Computed values

Task: estimate the DFT-LDA result for BeCdO2 (space group I-42d).
Answer: calculated smallest direct gap 1.430 eV

Q: What does DFT (r2SCAN) give for Sr4NiPtCu2P4 (space group Imm2) (+2% biaxial strain in the (001) plane, other dimensions held) (remark: doubtful)?
A: The density of states within about 0.4 eV of the Fermi level is 0.303 states/eV per atom.

Task: estimate the DFT (r2SCAN) result for MoRh2Cu (space group I4/mmm).
Answer: formation energy -0.14 eV/atom

Q: What does HSE03+SOC give for TiTaCr4 (space group F-43m) (-1% biaxial strain in the (110) plane)?
A: The calculated band gap is 0.00 eV.

Q: What does hybrid DFT (HSE06) give for La2Au3Ga (space group Pmm2)?
A: The calculated band gap is 0.00 eV.

Task: estimate the BLYP result for ordered Mg0.75Zn0.25O (space group P3m1) (+2% uniaxial strain along [0001], other dimensions held).
Answer: calculated smallest direct gap 2.186 eV

Q: What does DFT (PBEsol) give for AgGeSeF (space group P4/nmm)?
A: The formation energy is -0.72 eV/atom.

Q: What does hybrid DFT (HSE06) give for CsInBr3 (space group Imm2) (-4.5% biaxial strain in the (001) plane, other dimensions held)?
A: The calculated smallest direct gap is 3.535 eV.

Q: What does Tersoff (force field) give for ZnO (+0.8% biaxial strain in the (10-10) plane)?
A: The energy relative to the unstrained cell is 1.017 meV/atom and the mean in-plane stress, positive in tension is 1.763 GPa.

Q: What does PET-OMat-S (machine-learned potential) give for VZn7 (space group Fm-3m)?
A: The volume is 14.6 Å³/atom.

Q: What does Tersoff (force field) give for ordered Si0.5Ge0.5 (space group P-3m1)?
A: The energy relative to the zinc blende structure is 2.52 meV/atom.

Task: estimate the DFT (PBEsol) result for In5Ga2P5As2 (space group R3m) (at 3 GPa) (remark: without LO-TO splitting).
Answer: highest zone-center phonon frequency 376 cm-1

Task: estimate the DD-r2SCANH result for Sr2CaO3 (space group P-3m1).
Answer: calculated band gap 6.22 eV

In experiments on unstrained TiO2 (rutile, P42/mnm), the smallest direct gap is 3.2 eV.
Q: What does LC-ωPBE give for rutile TiO2 (+1.8% shear strain between [110] and [001])?
A: The calculated smallest direct gap is 8.769 eV.

Q: What does DFT (r2SCAN) give for Pt3Ge2 (space group P-3m1) (remark: doubtful: the cells may differ in a second way, such as a distortion that only some of them made, so their differences needn't come from the stated change)?
A: The density of states within about 0.2 eV of the Fermi level is 0.382 states/eV per atom, the Drude plasma energy (mean over directions) is 7.386 eV, the Drude plasma energy (in the basal plane) is 7.955 eV, the Drude plasma energy (along c) is 6.088 eV, the resistivity times mean free path, ρλ (mean over directions) is 9.035 10⁻¹⁶ Ω m² and the resistivity times mean free path, ρλ (in the basal plane) is 7.837 10⁻¹⁶ Ω m².

Task: estimate the DFT (PBEsol) result for Sn3ZrSe8 (space group P-3m1) (remark: doubtful: it includes the strain energy of another functional's geometry).
Answer: formation energy -0.55 eV/atom

Q: What does HSEsol give for ordered MoSSe0.5Te0.5 (space group Cm) (+2% biaxial strain in the (100) plane)?
A: The calculated band gap is 0.83 eV.

Task: estimate the hybrid DFT (HSE06) result for ordered ZrAgAl0.25Ga0.75 (space group Imm2).
Answer: volume 18.4 Å³/atom

Task: estimate the optB88-vdW result for TiTaGaC (space group P-3m1) (remark: doubtful: the cell isn't fully relaxed).
Answer: density of states within about 0.2 eV of the Fermi level 0.305 states/eV per atom

Task: estimate the DFT-LDA result for PdAuZn (space group Cm).
Answer: density of states within about 0.2 eV of the Fermi level 0.225 states/eV per atom

Task: estimate the optB88-vdW result for Y2CoCuC (space group P4/mmm).
Answer: density of states within about 0.2 eV of the Fermi level 0.397 states/eV per atom

Q: What does DFT (r2SCAN) give for ordered Na0.4K0.6Br (space group C2/m)?
A: The lowest optical phonon at the zone centre (negative if imaginary) is 43.68 cm⁻¹, the mean electronic relative permittivity is 2.555 and the long-wavelength refractive index (mean over directions) is 1.599.

Q: What does DFT (PBEsol) give for NbPd2 (space group Immm) (remark: without LO-TO splitting)?
A: The highest zone-center phonon frequency is 200 cm-1.

Task: estimate the DFT (r2SCAN) result for In2Sn (space group C2/m) (remark: without LO-TO splitting).
Answer: highest zone-center phonon frequency 109 cm-1